Within the study of a defect (r²SCAN, against HSE06's band edges), interstitial Na in AsCd2Ge2P3 (C2) is found to have a defect formation energy at mid-gap under the most favorable growth conditions of 1.30 eV and an interstitial formation energy at mid-gap (elemental reference) of 0.24 eV. Within the study of a defect (r²SCAN, against HSE06's band edges), Pd on the Cu site in Cu2S2Se2SiZn (C2) is found to have a defect formation energy at mid-gap under the most favorable growth conditions of 1.75 eV. Within the study of a defect (r²SCAN+rVV10, against HSE06's band edges), interstitial C in As2Bi4S3 (P-3m1) is found to have a defect formation energy at mid-gap under the most favorable growth conditions of 1.80 eV and an interstitial formation energy at mid-gap (elemental reference) of 1.80 eV. Within the study of a defect (r²SCAN, against HSE06's band edges), Cr on the Bi site in orthorhombic Bi2MoO6 is found to have a defect formation energy at mid-gap under the most favorable growth conditions of 1.25 eV. Within the study of a defect (r²SCAN+rVV10, against HSE06's band edges), interstitial Cl in CdHg2Te3 (Cc) is found to have a defect formation energy at mid-gap under the most favorable growth conditions of 1.52 eV and an interstitial formation energy at mid-gap (elemental reference) of -0.11 eV. Within the study of a defect (r²SCAN, against HSE06's band edges), B on the P site in Cd2P4SiSn (I-4) is found to have a defect formation energy at mid-gap under the most favorable growth conditions of 2.81 eV. Within the study of a defect (r²SCAN, against HSE06's band edges, with one trapped carrier's self-interaction removed), Ga vacancy in calcium-ferrite-type CaGa2O4 (Pnma) is found to have a defect formation energy at mid-gap under the most favorable growth conditions of 2.71 eV. Within the study of a defect (r²SCAN, against HSE06's band edges), Au on the Mg site in Bi2MgO5 (Pbca) is found to have a defect formation energy at mid-gap under the most favorable growth conditions of 0.65 eV. Interstitial F in Ca2Bi10O17 (P1) was studied in the study of a defect (r²SCAN+rVV10, against HSE06's band edges), where its defect formation energy at mid-gap under the most favorable growth conditions equals 0.51 eV and its interstitial formation energy at mid-gap (elemental reference) equals -3.11 eV. In on the Cd site in chalcopyrite cadmium tin phosphide (I-42d) was studied in the study of a defect (r²SCAN, against HSE06's band edges), where its defect formation energy at mid-gap under the most favorable growth conditions equals -0.12 eV. Interstitial Pd in InS (I4/mmm) was studied in the study of a defect (r²SCAN, against HSE06's band edges), where its defect formation energy at mid-gap under the most favorable growth conditions equals 1.55 eV and its interstitial formation energy at mid-gap (elemental reference) equals 0.32 eV. Within the study of a defect (r²SCAN, against HSE06's band edges, with one trapped carrier's self-interaction removed), an Al-on-Ga antisite defect in AlGaMgO4 (P4122) is found to have a defect formation energy at mid-gap under the most favorable growth conditions of 0.06 eV. Within the study of a defect (r²SCAN+rVV10, against HSE06's band edges, with one trapped carrier's self-interaction removed), P on the Se site in MgSe2Zn (Pmn21) is found to have a defect formation energy at mid-gap under the most favorable growth conditions of 0.77 eV and a ΔHf of the defect at EF = E_VBM + Eg/2 on its energetically preferred site, in its most favorable growth limit of 0.77 eV. Within the study of a defect (r²SCAN, against HSE06's band edges), interstitial Be in Al2CTe (I-42d) is found to have a defect formation energy at mid-gap under the most favorable growth conditions of 0.77 eV and an interstitial formation energy at mid-gap (elemental reference) of 0.58 eV. Interstitial Fe in zinc cyanamide (I-42d) was studied in the study of a defect (r²SCAN, against HSE06's band edges), where its defect formation energy at mid-gap under the most favorable growth conditions equals 3.08 eV and its interstitial formation energy at mid-gap (elemental reference) equals 2.95 eV. Within the study of a defect (r²SCAN, against HSE06's band edges), As on the Si site in 4H-silicon carbide (P63mc) is found to have a defect formation energy at mid-gap under the most favorable growth conditions of 1.70 eV and a ΔHf of the defect at EF = E_VBM + Eg/2 on its energetically preferred site, in its most favorable growth limit of 1.70 eV. Interstitial Co in wurtzite CdSe (P63mc) was studied in the study of a defect (r²SCAN, against HSE06's band edges), where its defect formation energy at mid-gap under the most favorable growth conditions equals 1.33 eV and its interstitial formation energy at mid-gap (elemental reference) equals 1.33 eV. Interstitial Cu in As4CdIn4Se (R3m) was studied in the study of a defect (r²SCAN+rVV10, against HSE06's band edges), where its defect formation energy at mid-gap under the most favorable growth conditions equals 0.65 eV and its interstitial formation energy at mid-gap (elemental reference) equals 0.65 eV. Pb on the Te site in MgTe2Zn (P-4m2) was studied in the study of a defect (r²SCAN+rVV10, against HSE06's band edges), where its defect formation energy at mid-gap under the most favorable growth conditions equals 2.35 eV. Within the study of a defect (r²SCAN, against HSE06's band edges), Ga on the Be site in BeCd3S4 (I-42m) is found to have a defect formation energy at mid-gap under the most favorable growth conditions of -0.58 eV and a ΔHf of the defect at EF = E_VBM + Eg/2 on its energetically preferred site, in its most favorable growth limit of -0.58 eV. Na on the Y site in orthorhombic yttrium fluoride (Pnma) was studied in the study of a defect (r²SCAN, against HSE06's band edges, with one trapped carrier's self-interaction removed), where its defect formation energy at mid-gap under the most favorable growth conditions equals -2.89 eV. In on P's site in Cu3PSe2S2 (Pmn21) was studied in the study of a defect (r²SCAN, against HSE06's band edges), where its defect formation energy at mid-gap under the most favorable growth conditions equals 0.93 eV. Interstitial Si in antifluorite dimagnesium carbide was studied in the study of a defect (r²SCAN, against HSE06's band edges), where its defect formation energy at mid-gap under the most favorable growth conditions equals 4.09 eV and its interstitial formation energy at mid-gap (elemental reference) equals 3.48 eV. Zn on Bi's site in Bi2ZrO5 (Pnma) was studied in the study of a defect (r²SCAN, against HSE06's band edges), where its defect formation energy at mid-gap under the most favorable growth conditions equals 0.38 eV.